First-principles data

Formula  Space group  System  Functional  Mean distance to the nearest neighbour [Å]  Distance between the film's outermost nuclei [Å]  Shortest distance between two atoms [Å]
tetragonal AsBBaIr$_2$ (100) surface  No. 107  9.9 Å thick film  r²SCAN  2.371  9.190  1.971